Calculated properties

GFN1-xTB (tight binding) run on Mo1 S4 Zr1 (space group Cm, No. 8) (remark: doubtful: it relaxed to a cell whose proportions differ from the given one's by over 8%; without LO-TO splitting) finished: highest phonon wavenumber at q = 0 (without LO–TO splitting) = 342 1/cm
MACE-MPA-0+D3(BJ) (machine-learned potential) run on Ga2TeSe (space group R3m) (remark: without LO-TO splitting) finished: highest phonon wavenumber at q = 0 (without LO–TO splitting) = 264 1/cm
LDA run on ScSeF (space group P63/mmc) (remark: without LO-TO splitting) finished: highest phonon wavenumber at q = 0 (without LO–TO splitting) = 386 1/cm
PET-OMat-S (machine-learned potential) run on PtCuZn4 (space group C2/m) (remark: without LO-TO splitting) finished: highest phonon wavenumber at q = 0 (without LO–TO splitting) = 208 1/cm
PBEsol run on Te1 Ti2 (space group P6_3/mmc, No. 194) (remark: without LO-TO splitting) finished: highest phonon wavenumber at q = 0 (without LO–TO splitting) = 320 1/cm
PBEsol run on Ba6 Bi3 Br2 I1 (space group C2/m, No. 12), lattice parameters set to Sr6Bi3IBr2 values (remark: without LO-TO splitting) finished: highest phonon wavenumber at q = 0 (without LO–TO splitting) = 124 1/cm
r2SCAN run on Mg4TeSe3 (space group Pm-3m), +2% biaxial strain in the (111) plane (remark: without LO-TO splitting) finished: highest phonon wavenumber at q = 0 (without LO–TO splitting) = 255 1/cm
r2SCAN run on Mg3Zn2Te5 (space group I-4m2), on the lattice of Cd3Zn2Te5 (remark: without LO-TO splitting) finished: highest phonon wavenumber at q = 0 (without LO–TO splitting) = 290 1/cm